First-principles data

Calculations on gaseous RuF3(OH) (name: trifluoro(hydroxo)ruthenium) with CCSD(T)//ωB97X-D3(BJ) (remark: not checked against measurements; a ground state's spin is unsure) yield a vertical ionization energy of 11.86 eV, an adiabatic ionization energy of 10.61 eV, a vertical electron affinity of 3.73 eV and an adiabatic electron affinity of 4.07 eV.
With B2GP-PLYP-D3(BJ)//ωB97X-D3(BJ), we obtain for gaseous SbH2(OEt) (name: ethoxodihydridoantimony) (remark: not checked against measurements) a vertical ionization energy of 9.71 eV, an adiabatic ionization energy of 8.83 eV, an adiabatic electron affinity of -0.01 eV and an anion vertical detachment energy of 1.43 eV.